Compound; Space group; Case; Theory; Result; expt.
ThSiTe; I4/mmm; -; r²SCAN; "lattice constant a 4.164 Å; lattice constant c 18.64 Å; density 7.971 g/cm³; mean distance to the nearest neighbour 3.069 Å; mean distance from Si to its 8 nearest neighbours 2.999 Å"; ThSiTe (tetragonal): density 8.07 g/cm³ (powder, calculated from X-ray cell)
ScVSi₂; Pmn2₁; -; PBE; "lattice constant a 3.623 Å; lattice constant b 6.758 Å; lattice constant c 5.058 Å; density 4.079 g/cm³; mean distance to the nearest neighbour 2.490 Å; mean distance from V to its 7 nearest neighbours 2.573 Å"; -
HfTiSiGe; Pm; -; r²SCAN; "lattice constant a 5.171 Å; lattice constant b 3.746 Å; lattice constant c 6.783 Å; density 8.266 g/cm³; mean distance to the nearest neighbour 2.569 Å; β of the conventional cell 90.27 °"; -
LiAg3; I4/mmm; -; r²SCAN; "lattice constant a 4.038 Å; lattice constant c 8.124 Å; density 8.289 g/cm³; mean distance to the nearest neighbour 2.855 Å; mean distance from Ag to its 12 nearest neighbours 2.861 Å"; -
PdNiZn2; Pmmm; -; PBE; "lattice constant a 2.829 Å; lattice constant b 3.324 Å; lattice constant c 5.650 Å; density 9.248 g/cm³; mean distance to the nearest neighbour 2.576 Å; mean distance from Pd to its 12 nearest neighbours 2.709 Å"; -
TiSe2; -; sheet; PBE+D3(BJ); "lattice constant a 3.479 Å; mean distance to the nearest neighbour 2.549 Å; height between the outermost atoms 3.138 Å"; -
InGaSSe; -; two-dimensional crystal, bilayer, 180° twist, S on top of Se; PBE+D3(BJ); "lattice constant a 3.814 Å; mean distance to the nearest neighbour 2.507 Å; height between the outermost atoms 13.73 Å; spacing of the two layers' centres 8.703 Å"; -
PbBr₂; -; two-dimensional crystal; rev-vdW-DF2; "lattice constant a 4.389 Å; mean distance to the nearest neighbour 3.057 Å; height between the outermost atoms 3.419 Å"; -
TaS₂; -; two-dimensional crystal; PBE+D3(BJ); "lattice constant a 3.311 Å; mean distance to the nearest neighbour 2.472 Å; height between the outermost atoms 3.136 Å"; -
La₂Bi; I4/mmm; -; PBEsol; "lattice constant a 4.626 Å; lattice constant c 18.33 Å; density 8.240 g/cm³; mean distance to the nearest neighbour 3.323 Å; mean distance from La to its 5 nearest neighbours 3.329 Å"; -
SnSe2; -; sheet; r2SCAN+D3(BJ); "lattice constant a 3.821 Å; mean distance to the nearest neighbour 2.712 Å; height between the outermost atoms 3.154 Å"; -
PbBi2Te4; -; sheet; rev-vdW-DF2; "lattice constant a 4.439 Å; mean distance to the nearest neighbour 3.142 Å; height between the outermost atoms 11.42 Å"; -
rhombohedral AlLaO₃; R-3c; -; PBEsol; "lattice constant a 5.359 Å; lattice constant c 13.06 Å; density 6.559 g/cm³; mean distance to the nearest neighbour 2.018 Å; mean distance from La to its 12 nearest neighbours 2.679 Å"; a = 3.793 Å (perovskite, pseudocubic perovskite cell), density 6.51 g/cm³ (pseudocubic perovskite, single crystal, 298 K)
InTe; -; two-dimensional crystal, bilayer, 180° twist, Te on top of In; PBE+D3(BJ); "lattice constant a 4.307 Å; mean distance to the nearest neighbour 2.824 Å; height between the outermost atoms 14.41 Å; spacing of the two layers' centres 8.798 Å"; -
MoTe₂; -; two-dimensional crystal; rev-vdW-DF2; "lattice constant a 3.529 Å; mean distance to the nearest neighbour 2.729 Å; height between the outermost atoms 3.629 Å"; -
SiTe2; -; sheet; PBE+D3(BJ); "lattice constant a 3.748 Å; mean distance to the nearest neighbour 2.709 Å; height between the outermost atoms 3.258 Å"; -
WS₂; -; two-dimensional crystal; r2SCAN+rVV10; "lattice constant a 3.173 Å; mean distance to the nearest neighbour 2.408 Å; height between the outermost atoms 3.127 Å"; -
Ga₂SeS; -; two-dimensional crystal, bilayer, parallel stacking, S over Se; PBE+D3(BJ); "lattice constant a 3.689 Å; mean distance to the nearest neighbour 2.419 Å; height between the outermost atoms 13.24 Å; spacing of the two layers' centres 8.486 Å"; -
Al2SeS; -; sheet, two layers, parallel, Se over a hollow; PBE+D3(BJ); "lattice constant a 3.637 Å; mean distance to the nearest neighbour 2.383 Å; height between the outermost atoms 12.82 Å; spacing of the two layers' centres 8.001 Å"; -
ZnIn2S4; -; sheet, two layers, turned 180°, S over Zn; PBE+D3(BJ); "lattice constant a 3.879 Å; mean distance to the nearest neighbour 2.438 Å; height between the outermost atoms 21.82 Å; spacing of the two layers' centres 12.34 Å"; -
In₂AsSb; P-4m2; -; PBEsol; "lattice constant a 4.465 Å; lattice constant c 6.299 Å; density 5.636 g/cm³; mean distance to the nearest neighbour 2.703 Å; mean distance from As to its 4 nearest neighbours 2.673 Å"; -
K2ClBr; R-3m; -; LDA; "lattice constant a 4.402 Å; lattice constant c 21.62 Å; density 2.657 g/cm³; mean distance to the nearest neighbour 3.090 Å; mean distance from Br to its 6 nearest neighbours 3.169 Å"; -
In2Ga2PAs3; R3m; -; PBE; "lattice constant a 4.177 Å; lattice constant c 41.13 Å; density 5.008 g/cm³; mean distance to the nearest neighbour 2.521 Å; mean distance from Ga to its 4 nearest neighbours 2.513 Å"; -
B2CTe; -; sheet, two layers, parallel, B over B; rev-vdW-DF2; "lattice constant a 3.076 Å; mean distance to the nearest neighbour 1.795 Å; height between the outermost atoms 9.121 Å; spacing of the two layers' centres 6.050 Å"; -